Relaxed structures from a DFT study of these cases:
- bis(ethylcyclopentadienyl)ruthenium adsorbed on a full inhibitor layer of butylsilane (bound by SiH3(nBu) → SiC4H11* + ½ H2; 5.6 per nm²) on bare TiN(100)
- the reaction Ru(EtCp)2 → C14H17Ru* + H* (by C-H scission, on the surface's metal atoms; Ru(EtCp)2 = bis(ethylcyclopentadienyl)ruthenium) at a full inhibitor layer of butylsilane (bound by SiH3(nBu) → SiC4H11* + ½ H2; 5.6 per nm²) on bare TiN(100)
- the reaction [C4H10Si]H* + Ru(EtCp)2 → [C4H10Si]Ru(EtCp)* + EtCpH (Ru(EtCp)2 = bis(ethylcyclopentadienyl)ruthenium) at a full inhibitor layer of butylsilane (bound by SiH3(nBu) → SiC4H11* + ½ H2; 5.6 per nm²) on bare TiN(100)
- bis(ethylcyclopentadienyl)ruthenium adsorbed on a full inhibitor layer of butylsilane (bound by SiH3(nBu) → SiC4H11* + ½ H2; 5.6 per nm²), less one molecule per cell, on bare TiN(100)
- the reaction [C4H10Si]H* + Ru(EtCp)2 → [C4H10Si]Ru(EtCp)* + EtCpH (Ru(EtCp)2 = bis(ethylcyclopentadienyl)ruthenium) at a full inhibitor layer of butylsilane (bound by SiH3(nBu) → SiC4H11* + ½ H2; 5.6 per nm²), less one molecule per cell, on bare TiN(100)

They can include metastable forms and reference structures, such as a clean host or a free molecule. Learned potentials proposed many of the starting structures, and made any amorphous part.

A slab (C50H117N80RuSi9Ti80), relaxed in r2SCAN+rVV10 with the first 80 atoms held:
337
Lattice="13.3585 0 0 0 13.3585 0 0 0 32.5" pbc="T T F"
N 0 0 6
N 6.679 0 6
Ti 4.676 0.668 6
Ti 11.355 0.668 6
N 2.672 1.336 6
N 9.351 1.336 6
Ti 0.668 2.004 6
Ti 7.347 2.004 6
N 5.343 2.672 6
N 12.023 2.672 6
Ti 3.34 3.34 6
Ti 10.019 3.34 6
N 1.336 4.008 6
N 8.015 4.008 6
Ti 6.011 4.676 6
Ti 12.691 4.676 6
N 4.008 5.343 6
N 10.687 5.343 6
Ti 2.004 6.011 6
Ti 8.683 6.011 6
N 0 6.679 6
N 6.679 6.679 6
Ti 4.676 7.347 6
Ti 11.355 7.347 6
N 2.672 8.015 6
N 9.351 8.015 6
Ti 0.668 8.683 6
Ti 7.347 8.683 6
N 5.343 9.351 6
N 12.023 9.351 6
Ti 3.34 10.019 6
Ti 10.019 10.019 6
N 1.336 10.687 6
N 8.015 10.687 6
Ti 6.011 11.355 6
Ti 12.691 11.355 6
N 4.008 12.023 6
N 10.687 12.023 6
Ti 2.004 12.691 6
Ti 8.683 12.691 6
Ti 0 0 8.112
Ti 6.679 0 8.112
N 4.676 0.668 8.112
N 11.355 0.668 8.112
Ti 2.672 1.336 8.112
Ti 9.351 1.336 8.112
N 0.668 2.004 8.112
N 7.347 2.004 8.112
Ti 5.343 2.672 8.112
Ti 12.023 2.672 8.112
N 3.34 3.34 8.112
N 10.019 3.34 8.112
Ti 1.336 4.008 8.112
Ti 8.015 4.008 8.112
N 6.011 4.676 8.112
N 12.691 4.676 8.112
Ti 4.008 5.343 8.112
Ti 10.687 5.343 8.112
N 2.004 6.011 8.112
N 8.683 6.011 8.112
Ti 0 6.679 8.112
Ti 6.679 6.679 8.112
N 4.676 7.347 8.112
N 11.355 7.347 8.112
Ti 2.672 8.015 8.112
Ti 9.351 8.015 8.112
N 0.668 8.683 8.112
N 7.347 8.683 8.112
Ti 5.343 9.351 8.112
Ti 12.023 9.351 8.112
N 3.34 10.019 8.112
N 10.019 10.019 8.112
Ti 1.336 10.687 8.112
Ti 8.015 10.687 8.112
N 6.011 11.355 8.112
N 12.691 11.355 8.112
Ti 4.008 12.023 8.112
Ti 10.687 12.023 8.112
N 2.004 12.691 8.112
N 8.683 12.691 8.112
N 6.676 0.009 10.245
Ti 4.678 0.698 10.232
Ti 11.359 0.675 10.246
N 2.669 1.347 10.24
Ti 0.663 2.012 10.241
Ti 7.349 2.006 10.248
N 12.018 2.681 10.246
Ti 10.011 3.346 10.242
Ti 3.338 3.352 10.244
N 8.012 4.014 10.248
Ti 6.009 4.676 10.242
Ti 12.69 4.683 10.241
N 4.004 5.351 10.25
Ti 1.997 6.025 10.244
Ti 8.684 6.019 10.244
N 13.353 6.688 10.244
Ti 4.677 7.343 10.234
Ti 11.348 7.355 10.241
N 2.671 8.013 10.246
N 9.351 8.024 10.246
Ti 0.665 8.694 10.238
Ti 7.354 8.683 10.232
Ti 3.318 10.008 10.223
Ti 10.013 10.032 10.249
N 1.332 10.697 10.236
Ti 6.039 11.364 10.231
Ti 12.689 11.357 10.243
N 4.007 12.029 10.249
N 10.685 12.032 10.247
Ti 1.982 12.71 10.233
Ti 8.677 12.7 10.243
N 13.355 0.001 10.256
N 9.354 1.336 10.258
N 5.346 2.676 10.256
N 1.336 4.01 10.254
N 10.687 5.344 10.255
N 6.681 6.676 10.25
N 5.34 9.359 10.252
N 12.02 9.353 10.256
N 8.019 10.687 10.255
Ti 4.009 12.024 12.233
Ti 6.66 0.012 12.328
N 4.645 0.657 12.304
N 11.388 0.687 12.326
Ti 2.661 1.36 12.313
N 0.64 1.992 12.314
N 7.375 2.02 12.332
Ti 12.012 2.691 12.324
N 9.989 3.326 12.317
N 3.369 3.361 12.329
Ti 8.001 4.026 12.327
N 5.98 4.663 12.317
N 12.717 4.697 12.326
Ti 4 5.366 12.323
N 1.973 5.995 12.315
N 8.709 6.031 12.329
Ti 13.34 6.698 12.321
N 11.324 7.338 12.318
N 4.704 7.371 12.319
Ti 9.341 8.036 12.323
N 0.695 8.705 12.318
N 7.313 8.67 12.308
Ti 5.331 9.363 12.257
N 10.046 10.04 12.331
Ti 1.341 10.705 12.314
N 12.665 11.343 12.321
Ti 10.676 12.04 12.326
N 2.039 12.712 12.311
N 8.651 12.677 12.32
Ti 0.007 0.004 12.404
Ti 9.35 1.345 12.404
Ti 5.342 2.677 12.408
Ti 1.333 4.024 12.397
Ti 10.682 5.356 12.398
Ti 6.679 6.69 12.389
Ti 2.66 8.038 12.369
Ti 12.024 9.365 12.4
N 3.341 10.032 12.373
Ti 8.002 10.702 12.396
N 5.998 11.36 12.382
H 1.22 10.879 14.239
H 6.48 0.199 14.278
H 2.495 1.562 14.254
H 11.837 2.904 14.268
H 7.795 4.232 14.274
H 3.873 5.667 14.315
H 13.16 6.896 14.265
H 9.149 8.248 14.273
H 10.534 12.24 14.263
Si 1.751 2.857 14.745
Si 7.067 5.54 14.746
Si 3.004 6.908 14.702
Si 8.404 9.546 14.742
Si 0.502 12.19 14.744
Si 9.815 0.19 14.757
Si 5.768 1.515 14.768
Si 11.087 4.196 14.753
Si 12.443 8.203 14.757
H 5.089 9.202 14.908
H 0.575 2.141 15.341
H 9.901 3.482 15.331
H 1.872 6.142 15.304
H 7.208 8.848 15.316
H 3.467 9.743 15.314
H 4.581 0.822 15.367
H 5.869 4.869 15.352
H 11.254 7.515 15.358
H 12.712 11.476 15.39
H 8.636 12.851 15.363
C 4.34 9.217 15.723
H 6.154 11.354 15.707
H 2.561 13.191 15.734
H 11.827 1.209 15.821
H 3.714 3.929 15.832
H 7.764 2.527 15.857
H 13.034 5.267 15.87
H 9.03 6.596 15.856
H 1.059 9.252 15.861
H 10.321 10.635 15.904
H 4.53 11.966 16.018
C 3.968 7.779 16.085
C 1.755 12.561 16.127
C 10.999 0.591 16.19
C 6.927 1.919 16.221
C 2.901 3.287 16.191
C 12.217 4.623 16.217
C 8.199 5.969 16.202
C 0.238 8.613 16.21
C 9.492 9.995 16.228
H 4.862 7.213 16.37
H 2.218 11.602 16.394
H 7.362 0.965 16.544
H 3.372 2.348 16.506
H 12.687 3.682 16.529
H 8.65 5.026 16.534
H 0.699 7.671 16.533
C 5.359 11.407 16.458
H 11.447 12.994 16.492
H 9.947 9.063 16.587
C 4.909 10.02 16.883
H 3.313 7.789 16.967
H 8.263 11.59 17.022
H 9.899 2.201 17.137
H 5.782 3.531 17.112
H 1.711 4.855 17.1
H 11.045 6.199 17.13
H 7.065 7.592 17.076
H 12.38 10.177 17.091
H 0.733 0.811 17.154
H 5.743 9.466 17.328
H 5.735 11.995 17.3
C 10.358 1.245 17.413
C 6.267 2.6 17.422
C 2.219 3.932 17.397
C 11.523 5.259 17.422
C 7.499 6.634 17.386
C 12.902 9.266 17.405
C 8.724 10.659 17.37
C 1.175 13.195 17.39
H 6.659 6.011 17.722
H 7.896 10.01 17.682
H 4.143 10.09 17.665
H 9.54 0.613 17.781
H 5.467 1.957 17.812
H 1.433 3.264 17.775
H 10.715 4.604 17.771
H 12.125 8.592 17.79
H 0.354 12.575 17.772
H 3.043 0.626 18.105
H 8.055 3.544 18.145
H 3.977 4.913 18.135
H 1.294 10.273 18.135
H 12.169 2.114 18.175
H 13.293 6.176 18.216
H 9.303 7.457 18.2
H 10.426 11.611 18.273
C 2.218 0.013 18.491
C 11.355 1.478 18.544
C 7.258 2.903 18.542
C 3.198 4.244 18.523
C 0.51 9.615 18.53
C 12.486 5.525 18.575
C 8.445 6.876 18.556
C 9.594 10.967 18.583
H 2.654 12.393 18.731
H 11.821 0.523 18.815
H 7.749 1.972 18.848
H 3.712 3.323 18.819
H 12.967 4.584 18.863
H 8.851 5.915 18.893
H 1.025 8.707 18.866
H 10.05 10.039 18.948
H 7.423 8.581 19.409
H 12.638 11.181 19.389
H 8.371 12.581 19.364
H 1.198 1.623 19.528
H 10.263 3.072 19.534
H 6.145 4.515 19.483
H 2.017 5.8 19.455
H 11.366 7.117 19.54
H 4.197 7.381 19.555
C 2.533 4.878 19.736
C 7.787 7.598 19.719
C 13.18 10.287 19.71
C 8.808 11.636 19.702
C 1.642 0.648 19.75
C 10.726 2.111 19.778
C 6.623 3.57 19.755
C 11.826 6.158 19.792
H 5.555 9.682 19.947
H 7.985 10.997 20.034
H 6.93 7.044 20.111
H 0.856 0.02 20.18
H 9.946 1.468 20.194
H 5.854 2.931 20.198
H 1.788 4.206 20.172
H 11.041 5.512 20.196
C 3.896 8.196 20.197
H 12.454 9.615 20.176
C 4.617 9.412 20.408
H 2.406 0.798 20.516
H 7.367 3.782 20.527
H 3.259 5.127 20.514
H 8.491 7.756 20.541
H 0.542 10.585 20.472
H 11.468 2.287 20.56
H 12.552 6.336 20.589
H 9.434 11.848 20.571
H 4.02 12.306 20.897
C 2.709 8.253 20.993
H 1.953 7.487 21.067
C 3.882 10.234 21.32
C 2.703 9.504 21.684
C 4.247 11.627 21.73
H 5.33 11.684 21.875
H 7.17 10.288 22.14
Ru 4.435 8.35 22.304
H 1.942 9.836 22.373
H 7.223 7.498 22.496
H 5.336 5.584 22.578
H 2.448 12.18 22.813
H 8.467 9.496 23.029
C 3.524 12.111 22.981
C 5.309 6.523 23.111
C 6.311 7.54 23.07
C 7.671 10.238 23.109
H 8.137 11.203 23.308
H 3.876 13.1 23.278
H 3.689 11.423 23.813
C 5.9 8.624 23.91
C 4.267 6.97 23.979
H 3.362 6.432 24.218
C 6.675 9.87 24.202
H 5.973 10.694 24.359
C 4.631 8.263 24.468
H 4.049 8.872 25.145
H 7.209 9.743 25.153

A slab (C50H117N80RuSi9Ti80), relaxed in r2SCAN+rVV10 with the first 80 atoms held:
337
Lattice="13.3585 0 0 0 13.3585 0 0 0 32.5" pbc="T T F"
N 0 0 6
N 6.679 0 6
Ti 4.676 0.668 6
Ti 11.355 0.668 6
N 2.672 1.336 6
N 9.351 1.336 6
Ti 0.668 2.004 6
Ti 7.347 2.004 6
N 5.343 2.672 6
N 12.023 2.672 6
Ti 3.34 3.34 6
Ti 10.019 3.34 6
N 1.336 4.008 6
N 8.015 4.008 6
Ti 6.011 4.676 6
Ti 12.691 4.676 6
N 4.008 5.343 6
N 10.687 5.343 6
Ti 2.004 6.011 6
Ti 8.683 6.011 6
N 0 6.679 6
N 6.679 6.679 6
Ti 4.676 7.347 6
Ti 11.355 7.347 6
N 2.672 8.015 6
N 9.351 8.015 6
Ti 0.668 8.683 6
Ti 7.347 8.683 6
N 5.343 9.351 6
N 12.023 9.351 6
Ti 3.34 10.019 6
Ti 10.019 10.019 6
N 1.336 10.687 6
N 8.015 10.687 6
Ti 6.011 11.355 6
Ti 12.691 11.355 6
N 4.008 12.023 6
N 10.687 12.023 6
Ti 2.004 12.691 6
Ti 8.683 12.691 6
Ti 0 0 8.112
Ti 6.679 0 8.112
N 4.676 0.668 8.112
N 11.355 0.668 8.112
Ti 2.672 1.336 8.112
Ti 9.351 1.336 8.112
N 0.668 2.004 8.112
N 7.347 2.004 8.112
Ti 5.343 2.672 8.112
Ti 12.023 2.672 8.112
N 3.34 3.34 8.112
N 10.019 3.34 8.112
Ti 1.336 4.008 8.112
Ti 8.015 4.008 8.112
N 6.011 4.676 8.112
N 12.691 4.676 8.112
Ti 4.008 5.343 8.112
Ti 10.687 5.343 8.112
N 2.004 6.011 8.112
N 8.683 6.011 8.112
Ti 0 6.679 8.112
Ti 6.679 6.679 8.112
N 4.676 7.347 8.112
N 11.355 7.347 8.112
Ti 2.672 8.015 8.112
Ti 9.351 8.015 8.112
N 0.668 8.683 8.112
N 7.347 8.683 8.112
Ti 5.343 9.351 8.112
Ti 12.023 9.351 8.112
N 3.34 10.019 8.112
N 10.019 10.019 8.112
Ti 1.336 10.687 8.112
Ti 8.015 10.687 8.112
N 6.011 11.355 8.112
N 12.691 11.355 8.112
Ti 4.008 12.023 8.112
Ti 10.687 12.023 8.112
N 2.004 12.691 8.112
N 8.683 12.691 8.112
N 6.676 0.01 10.248
Ti 4.677 0.697 10.231
Ti 11.358 0.676 10.247
N 2.668 1.347 10.238
Ti 0.661 2.012 10.241
Ti 7.35 2.008 10.247
N 12.017 2.681 10.247
Ti 10.011 3.347 10.243
Ti 3.337 3.352 10.241
Ti 6.01 4.677 10.239
Ti 12.69 4.682 10.242
N 4.004 5.351 10.247
Ti 1.996 6.025 10.243
Ti 8.685 6.019 10.244
N 6.681 6.678 10.249
N 13.353 6.688 10.244
Ti 4.678 7.345 10.233
Ti 11.348 7.355 10.242
N 2.671 8.013 10.245
N 9.352 8.024 10.246
Ti 0.664 8.695 10.238
Ti 7.355 8.684 10.232
Ti 3.318 10.009 10.221
N 1.331 10.697 10.237
Ti 6.039 11.363 10.231
Ti 12.688 11.358 10.244
N 4.007 12.029 10.248
N 10.684 12.032 10.25
Ti 1.981 12.709 10.233
Ti 8.677 12.7 10.244
N 13.354 0.001 10.256
N 9.353 1.337 10.257
N 5.345 2.676 10.252
N 1.336 4.01 10.254
N 8.012 4.015 10.251
N 10.687 5.344 10.256
N 5.34 9.359 10.251
N 12.02 9.353 10.257
Ti 10.013 10.032 10.25
N 8.019 10.688 10.256
Ti 4.01 12.025 12.233
Ti 6.664 0.012 12.328
N 4.645 0.653 12.297
N 11.384 0.687 12.33
Ti 2.656 1.357 12.311
N 0.639 1.992 12.316
N 7.374 2.021 12.33
Ti 12.013 2.69 12.325
N 9.989 3.329 12.321
N 3.369 3.361 12.325
Ti 7.997 4.029 12.332
N 5.98 4.666 12.317
N 12.719 4.697 12.326
Ti 4.003 5.366 12.319
N 1.974 5.994 12.311
N 8.711 6.03 12.329
Ti 13.339 6.698 12.32
N 11.325 7.338 12.32
N 4.705 7.371 12.317
Ti 9.344 8.036 12.324
N 0.696 8.705 12.318
N 7.314 8.671 12.309
Ti 5.329 9.364 12.258
N 10.046 10.04 12.333
Ti 1.341 10.707 12.316
N 12.664 11.344 12.323
Ti 10.672 12.043 12.33
N 2.037 12.712 12.312
N 8.65 12.678 12.321
Ti 0.004 0.003 12.405
Ti 9.349 1.35 12.403
Ti 5.338 2.678 12.394
Ti 1.336 4.023 12.399
Ti 10.683 5.353 12.402
Ti 6.682 6.696 12.387
Ti 2.66 8.039 12.364
Ti 12.025 9.366 12.403
N 3.341 10.032 12.372
Ti 8.001 10.7 12.398
N 5.998 11.361 12.384
H 2.488 1.547 14.248
H 1.222 10.888 14.249
H 6.511 0.227 14.315
H 11.851 2.901 14.268
H 7.755 4.242 14.292
H 3.867 5.648 14.302
H 13.169 6.897 14.261
H 9.154 8.242 14.269
H 10.491 12.253 14.279
Si 5.707 1.508 14.734
Si 1.79 2.86 14.749
Si 3.005 6.893 14.681
Si 8.418 9.544 14.743
Si 9.775 0.207 14.766
Si 11.115 4.199 14.762
Si 7.081 5.585 14.756
Si 12.463 8.206 14.761
Si 0.483 12.188 14.751
H 5.115 9.156 14.872
H 4.514 0.779 15.27
H 1.86 6.138 15.271
H 7.231 8.845 15.336
H 3.492 9.712 15.258
H 0.623 2.169 15.389
H 9.932 3.492 15.354
H 5.849 4.988 15.369
H 11.282 7.514 15.374
H 12.684 11.468 15.375
H 8.584 12.897 15.389
H 3.853 3.843 15.708
C 4.359 9.187 15.68
H 6.168 11.339 15.662
H 2.496 13.226 15.799
H 11.758 1.259 15.859
H 13.088 5.257 15.854
H 9.066 6.587 15.882
H 1.098 9.242 15.85
H 10.346 10.643 15.876
H 4.531 11.933 15.939
H 7.735 2.232 15.973
C 3.017 3.276 16.137
C 3.977 7.756 16.06
C 10.938 0.621 16.209
C 6.669 2.171 16.223
C 12.274 4.614 16.211
C 8.222 5.975 16.219
C 0.28 8.603 16.204
C 9.537 9.982 16.209
C 1.691 12.579 16.167
H 6.339 3.212 16.32
H 4.866 7.186 16.347
C 5.359 11.388 16.399
H 3.441 2.324 16.48
H 12.746 3.669 16.51
H 8.648 5.016 16.541
H 0.74 7.653 16.505
H 10.018 9.05 16.529
H 2.167 11.634 16.461
H 11.402 13.032 16.515
C 4.918 10.003 16.833
H 3.326 7.782 16.944
H 1.948 4.946 17.014
H 0.546 0.793 17.112
H 9.798 2.209 17.142
H 7.073 7.583 17.113
H 12.469 10.17 17.138
H 8.307 11.531 17.1
H 11.12 6.185 17.158
H 5.71 11.988 17.24
C 2.45 4.029 17.339
H 5.754 9.461 17.291
C 10.258 1.255 17.423
C 11.606 5.243 17.434
C 7.534 6.635 17.414
C 12.969 9.237 17.422
C 8.806 10.601 17.4
C 1.038 13.215 17.394
H 6.983 0.51 17.58
C 6.453 1.47 17.564
H 4.148 10.077 17.609
H 5.39 1.229 17.695
H 8.011 9.924 17.737
H 9.438 0.61 17.767
H 1.679 3.42 17.828
H 10.805 4.585 17.795
H 4.333 4.929 17.832
H 6.715 5.995 17.769
H 12.177 8.572 17.791
H 0.245 12.557 17.771
H 2.841 0.767 18.127
H 12.042 2.138 18.224
H 0.035 6.154 18.201
H 9.306 7.549 18.21
H 1.388 10.18 18.183
H 10.527 11.58 18.231
C 3.53 4.393 18.354
C 2.03 0.138 18.518
C 11.229 1.49 18.575
H 7.984 2.525 18.645
C 12.59 5.505 18.57
C 8.499 6.896 18.565
C 0.589 9.526 18.556
C 9.741 10.893 18.568
C 6.911 2.332 18.739
H 6.419 3.309 18.666
H 3.982 3.473 18.743
H 11.701 0.537 18.843
H 8.979 5.953 18.847
H 2.499 12.554 18.829
H 13.074 4.562 18.851
H 1.083 8.595 18.859
H 10.253 9.968 18.857
H 2.588 6.185 19.127
H 0.882 1.746 19.41
C 3.006 5.246 19.502
H 11.462 7.085 19.542
H 7.377 8.484 19.542
H 12.768 11.097 19.476
H 8.495 12.403 19.497
H 10.134 3.076 19.575
H 4.853 8.134 19.606
C 1.378 0.82 19.714
H 5.746 10.68 19.746
C 10.578 2.104 19.807
C 11.943 6.136 19.796
C 7.828 7.517 19.78
C 13.276 10.171 19.761
C 9.017 11.48 19.768
H 2.213 4.728 20.048
C 6.606 1.706 20.092
H 0.619 0.176 20.167
H 7.067 0.718 20.186
H 9.782 1.462 20.193
H 5.528 1.576 20.225
H 3.796 5.495 20.215
H 11.175 5.482 20.217
H 7.027 6.876 20.159
C 4.438 8.92 20.22
H 12.523 9.506 20.193
H 8.27 10.781 20.156
C 4.913 10.266 20.298
H 2.106 1.073 20.487
H 0.644 10.411 20.538
H 11.305 2.255 20.608
H 12.679 6.334 20.578
H 8.54 7.676 20.594
H 9.705 11.717 20.583
H 3.899 13.029 20.631
H 6.974 2.322 20.915
C 3.308 8.804 21.084
H 2.722 7.912 21.246
C 4.075 10.996 21.204
C 4.182 12.455 21.521
C 3.086 10.079 21.69
H 5.229 12.706 21.711
H 7.305 12.03 22.035
Ru 5.053 9.359 22.27
H 7.976 9.414 22.389
H 2.305 10.311 22.397
H 2.259 12.763 22.479
H 6.778 7.012 22.592
C 3.321 12.891 22.698
H 3.486 0.585 22.934
C 7.105 9.191 22.987
C 7.707 12.149 23.043
C 6.469 7.917 23.091
H 8.681 11.656 23.067
H 7.868 13.212 23.225
H 3.552 12.301 23.588
C 6.399 10.123 23.815
C 5.364 8.049 23.985
C 6.762 11.552 24.078
H 5.845 12.147 24.132
H 4.687 7.262 24.277
C 5.32 9.406 24.426
H 4.604 9.824 25.118
H 7.223 11.621 25.07
